Simulation summary

DFT (r2SCAN) predicts that ScNi3 in R-3m has a mean Bader atomic volume of scandium of 10.6 Å³ and a mean Bader atomic volume of nickel of 13.6 Å³.
r2SCAN+rVV10 gives Sr2ScAlTe5 in Cmc21 a mean Bader atomic volume of strontium of 20.5 Å³, a mean Bader atomic volume of scandium of 12.1 Å³, a mean Bader atomic volume of aluminum of 8.2 Å³ and a mean Bader atomic volume of tellurium of 45.2 Å³.
DFT (r2SCAN) predicts that Cr2TiSe4 in C2/m has a mean Bader atomic volume of chromium of 11.0 Å³, a mean Bader atomic volume of titanium of 11.1 Å³ and a mean Bader atomic volume of selenium of 27.3 Å³.
r2SCAN+rVV10 predicts that PTeSe3 in P21/c has a mean Bader atomic volume of phosphorus of 15.0 Å³, a mean Bader atomic volume of tellurium of 34.3 Å³ and a mean Bader atomic volume of selenium of 32.2 Å³.
DFT (r2SCAN) gives V3Fe2Pt3 in Immm a mean Bader atomic volume of vanadium of 10.1 Å³, a mean Bader atomic volume of iron of 11.6 Å³ and a mean Bader atomic volume of platinum of 19.4 Å³.
DFT (r2SCAN) predicts that Pt4Ag3 in Cm has a mean Bader atomic volume of platinum of 17.1 Å³ and a mean Bader atomic volume of silver of 14.4 Å³.
DFT (r2SCAN) predicts that Ra2Fe2OSe2F2 in I4/mmm has a mean Bader atomic volume of radium of 27.3 Å³, a mean Bader atomic volume of iron of 11.4 Å³, a mean Bader atomic volume of oxygen of 13.6 Å³, a mean Bader atomic volume of selenium of 30.3 Å³ and a mean Bader atomic volume of fluorine of 15.0 Å³.
DFT (r2SCAN) gives ZrFe4Si2 in Pnnm a mean Bader atomic volume of zirconium of 13.9 Å³, a mean Bader atomic volume of iron of 12.1 Å³ and a mean Bader atomic volume of silicon of 15.8 Å³.
DFT (r2SCAN) predicts that Nb2MoIr in P4/mmm has a mean Bader atomic volume of niobium of 13.7 Å³, a mean Bader atomic volume of molybdenum of 17.4 Å³ and a mean Bader atomic volume of iridium of 20.9 Å³.
DFT (r2SCAN) gives CsRbRuO4 in P21/m a mean Bader atomic volume of cesium of 34.9 Å³, a mean Bader atomic volume of rubidium of 25.5 Å³, a mean Bader atomic volume of ruthenium of 12.9 Å³ and a mean Bader atomic volume of oxygen of 18.5 Å³.
DFT (r2SCAN) gives spinel CdRh2O4 a mean Bader atomic volume of cadmium of 17.2 Å³, a mean Bader atomic volume of rhodium of 12.2 Å³ and a mean Bader atomic volume of oxygen of 10.9 Å³.
DFT (r2SCAN) gives LaCo2Sb2 in I4/mmm a mean Bader atomic volume of lanthanum of 22.8 Å³, a mean Bader atomic volume of cobalt of 14.9 Å³ and a mean Bader atomic volume of antimony of 25.1 Å³.
DFT (r2SCAN) predicts that Ti4AuZn5 in C2/m has a mean Bader atomic volume of titanium of 11.9 Å³, a mean Bader atomic volume of gold of 23.5 Å³ and a mean Bader atomic volume of zinc of 16.7 Å³.
DFT (r2SCAN) predicts that TiRh4Al5 in P4/mmm has a mean Bader atomic volume of titanium of 13.4 Å³, a mean Bader atomic volume of rhodium of 21.9 Å³ and a mean Bader atomic volume of aluminum of 7.4 Å³.
r2SCAN+rVV10 predicts that C15H10F2O in P-1 has a mean Bader atomic volume of carbon of 10.4 Å³, a mean Bader atomic volume of hydrogen of 6.3 Å³, a mean Bader atomic volume of oxygen of 17.6 Å³ and a mean Bader atomic volume of fluorine of 15.6 Å³.
DFT (r2SCAN) gives ordered Ta0.5Nb0.5IrGe in Pm a mean Bader atomic volume of tantalum of 14.3 Å³, a mean Bader atomic volume of niobium of 14.0 Å³, a mean Bader atomic volume of iridium of 22.6 Å³ and a mean Bader atomic volume of germanium of 16.8 Å³.